Task: estimate the DFT (LDA) result for infinite-layer LaNiO2 (remark: without LO-TO splitting).
Answer: highest phonon wavenumber at q = 0 (without LO–TO splitting) 560 cm⁻¹

Task: estimate the MACE-MPA-0 (machine-learned potential) result for cubic RhCu2Al intermetallic (#216) (remark: without LO-TO splitting).
Answer: highest phonon wavenumber at q = 0 (without LO–TO splitting) 280 cm⁻¹

Q: What does DFT-PBEsol give for orthorhombic hafnium germanide HfGe2 (#70) (remark: without LO-TO splitting)?
A: The highest phonon wavenumber at q = 0 (without LO–TO splitting) is 245 cm⁻¹.

Q: What does DFT-r2SCAN give for rhombohedral magnesium copper arsenide Mg2Cu3As (#166) (remark: without LO-TO splitting)?
A: The highest phonon wavenumber at q = 0 (without LO–TO splitting) is 287 cm⁻¹.